First-principles data

Hf4RhPd [Cmmm] | DFT (PBEsol) | volume per atom: 18.5 Å³/atom
TaNbMoP3 [Cm], neutral Mo vacancy, 36-atom cell | r2SCAN+SOC | electronic density of states near the Fermi level (within about 0.4 eV): 0.339 states/eV per atom
HfZr2TiMo2O12 [P1] | DFT (PBEsol) | maximum local spin moment: 1.523 μB | ΔH_mix relative to ZrTiMoO6 (Cm) and HfZrMoO6 (Cm): -1.479 meV atom⁻¹
ordered Hf0.6Zr0.4Se2, Sn_Zr in a sheet, 1 in 4 | hybrid DFT (HSE06) | EA: 5.41 eV